When a Sn dopant on a Ga site next to a Cu dopant on a Ga site (Sn_Ga–Cu_Ga) in zinc-blende GaAs (charge -1, atom: Cu with 4 As at 2.35 Å, part of the defect) is calculated with HSE06 ΔSCF on r2SCAN geometries (remark: such values missed their lab check, which had only other elements; one k-point can split like atoms by about 0.3 eV), the core-level Cu 2p binding-energy shift (relative to Cu on Ga's site at charge -2) is 0.32 eV.